First-principles data

compound; symmetry; case; method; vertical distance above the unrelaxed step edge [Å]; signed horizontal distance from the ideal, unrelaxed step edge (downhill positive) [Å]; closest Co-Cu contact [Å]
Cu; Fm-3m; solute Co on the (111) surface, unreconstructed, with the A step (close-packed, with a square microfacet), on the vicinal (557) surface with terraces 12.4 Å wide, one Co per 7.6 Å of step, with Co in place of a top-layer Cu atom at the step's foot; DFT (PBEsol); -2.07; 1.50; 2.48